Calculated properties

Compound; Symmetry; System; Theory; Remark; E_form [eV]
CuInHfO4; Pmc2_1, #26; neutral Hf vacancy, 28-atom cell, from the pure elements; DFT (PBEsol); -; 8.88
Sr2Rh5Zn5; Pmmm; neutral Sr vacancy (next to 12 Rh and 6 Zn), 24-atom cell, from the pure elements; HSE06 hybrid DFT; doubtful: it includes the strain energy of another functional's geometry; 3.40
Ca4Mg; I4/m, #87; neutral Mg vacancy, 25-atom cell, Ca-rich; r²SCAN+D3(BJ)-ATM; -; 0.68
ZrInAl2; I-4m2, #119; neutral Zr vacancy, 36-atom cell, from the pure elements; DFT (PBEsol); -; 2.85
Ti3Pt3GeSi2; Imm2, #44; neutral Ti vacancy (site 2 of 2), 36-atom cell, from the pure elements; SevenNet-l3i5 (machine-learned potential); -; 2.83
Ba3Zn4Ga2; C2/m, #12; neutral Ga-on-Zn antisite (next to 2 Ga and 1 Zn), 27-atom cell, from the pure elements; DFT (PBEsol); -; -0.55
La2ScPt4Ga3; P-4m2, #115; neutral Pt vacancy (site 3 of 3), 30-atom cell, from the pure elements; HSE06 hybrid DFT; doubtful: it includes the strain energy of another functional's geometry; 3.04
ScInGaN3; C2/m; neutral H interstitial, 24-atom cell, from the pure elements; DFT-LDA; doubtful: it includes the strain energy of another functional's geometry; 1.22
Zn3Se2Te; P3m1, #156; neutral interstitial Cu atom, 24-atom cell, from the pure elements; PBEsol+D3(BJ); doubtful: it includes the strain energy of another functional's geometry; 2.49
Ga8P3As5; Cm; neutral As vacancy (site 5 of 5), 32-atom cell, from the pure elements; DFT (PBEsol); -; 2.91
Cs2RuCl5Br; I4mm; neutral Ru vacancy, 36-atom cell, from the pure elements; DFT-LDA; doubtful: it includes the strain energy of another functional's geometry; 3.15
Li3BaTa4O12; Im-3; neutral Li vacancy, 40-atom cell, from the pure elements; PET-MAD-S 1.6 (machine-learned potential); -; 1.12
LuTaO4; P2_1/c, #14; neutral Lu vacancy, 48-atom cell, from the pure elements; HSE06 hybrid DFT; -; 14.79
Ba2Ag3Al4Sn; P-4m2, #115; neutral Ba vacancy, 30-atom cell, from the pure elements; SevenNet-l3i5 (machine-learned potential); -; 2.69
Pd7Cu3; C2/m; neutral Pd vacancy (site 2 of 4), 30-atom cell, Pd-rich; DFT-LDA; doubtful: it includes the strain energy of another functional's geometry; 2.01
InGaB2As4; P1, #1; neutral Ga-on-As antisite (next to 3 B), 32-atom cell, from the pure elements; DFT (PBEsol); -; 1.14